Simulation summary

Calculations on interstitial O (O<sub>i</sub>) in TaN (tantalum nitride) [P-6m2] (ground-state configuration, O adjacent to 3 Ta and 6 N, O<sub>2</sub> gas as the O reservoir) with RPBE on rescaled r2SCAN geometries (remark: not checked against measurements) yield an energy of solution ΔE<sub>sol</sub> (ZPE not included) of 0.59 eV and an E<sub>sol</sub> incl. r2SCAN ZPE of 0.68 eV.

With LC-ωPBE-D3(BJ)/SMD//B3LYP-D4, we obtain for the aqueous reaction of OH⁻ and N(CH<sub>3</sub>)<sub>4</sub>⁺ with Si(NH<sub>2</sub>)<sub>2</sub>(OH)-NHSiH<sub>3</sub> (a model cluster for Si3N4) that breaks the Si–N bond (reactants plus 3 explicit H2O, preformed etchant complex conc. 1 M, associative mechanism) (remark: this method missed its lab check) a complexation free energy at 25 °C (reactant complex minus separated reactants) of -5.4 kJ mol⁻¹, a ΔG‡(TS1) vs. separated reactants (Si–O formation, 25 °C) of 57.5 kJ mol⁻¹, a G<sub>rel</sub> of the 1st intermediate (adduct, T = 25 °C, referenced to separated reactants) of 26.4 kJ mol⁻¹, a ΔG of TS2 vs. separated reactants (H transfer, 25 °C) of 53.7 kJ mol⁻¹, a ΔG(separated reactants → adduct Int2) at 25 °C of 45.6 kJ mol⁻¹ and a free energy of the third transition state (Si-N bond breaking) with respect to the isolated reactants at 25 °C of 51.4 kJ mol⁻¹.

Calculations on the reaction Al(CH3)3(g) → Al(CH3)2* + CH3* (dissociative adsorption) at two neighbouring top atoms (bare Si and bare Si) on 4H-SiC(0001) with H on all other sites (lateral cell area of 0.98 nm²) with rev-vdW-DF2//r2SCAN+rVV10 (remark: not checked against measurements; its electronic state is in doubt) yield a binding energy before reaction (negative if bound) of -0.46 eV and an energy of reaction, from isolated reactants to product of -3.29 eV.

Calculations on a Ga atom (bonded to 5 O; 2.92 Å from the defect) at an O vacancy holding one H (charge -1; as H on metal; the missing O was bonded to 3 In; nearest metals In at 1.6 Å, In at 2.1 Å, In at 2.2 Å, Ga at 2.9 Å and Ga at 3.5 Å) in amorphous InGaZnO4 (cooled at 3 K/ps) with LAK on r2SCAN geometries (remark: such values missed their lab check; a learned potential made the glass; metals trap two of the electrons, and in HSE06 such forms are almost never as stable as charge +1) yield a ⁷¹Ga QCC (C_Q) of -15.2 MHz.

With HSE06 + transition-state theory with a kT/h prefactor, we obtain for a regular Si-Si bond near the interface of Si4O5N2 on Si(001) (1.0 Å into the Si from interface 1, total charge 0, reaction: Si-Si + HF → Si-F + H-Si) (remark: one path at one site in one model; not checked against measurements) a common logarithm of the forward rate coefficient in s⁻¹, with zero-point correction, at 125 °C of -4.2, a common logarithm of the forward rate coefficient in s⁻¹, with zero-point correction, at 400 °C of 3.0, a log10 of the reverse-reaction rate per second with zero-point vibrational energy correction, 125 °C of -10.7 and a log10 of the reverse-reaction rate per second with zero-point vibrational energy correction, 400 °C of -0.8.

With DFT (PBEsol), we obtain for 1 ML pseudomorphic W/Mo(110) (remark: the added element's arrangement is assumed) a vacuum work function of 4.97 eV.

Calculations on polar orthorhombic HfO<sub>2</sub> (space group 29) with cation-site Ni at 9.38% and compensating O vacancies on 4.69% of the O sublattice (fully relaxed, single Hf<sub>29</sub>Ni<sub>3</sub>O<sub>61</sub> SQS) with HSE06 hybrid DFT (remark: not checked against measurements) yield a mean electronic dielectric constant of 4.34.

Calculations on the reaction [C4H9S]* + SiH2I2 → I* + [C4H9S]SiH2I at a full inhibitor layer of butanethiol (bound by BuSH → C4H9S* + ½ H2; 5.6 per nm²) on bare TiN(100) slab (slab cell with a surface area of 1.78 nm²) with optB88-vdW//r2SCAN+rVV10 (remark: not checked against measurements; a higher saddle may lie on the way; an unconfirmed saddle; other bonds change too; the reference layer relaxed to a lower form) yield a ΔE<sub>TS</sub> (vs. separated reactants) of 1.37 eV and an E<sub>TS</sub> − E<sub>IS</sub>, with the adsorbed state as initial state (IS) of 1.77 eV.